According to LDA, BaPd2Au (space group No. 166) has an atomic volume of 23.1 Å³ per atom.
According to HSE06, a (0001)-oriented CoNi2Al2 surface (space group No. 166) (9.7 Å thin film) has a net magnetic moment μ of 0.36 Bohr magnetons per atom.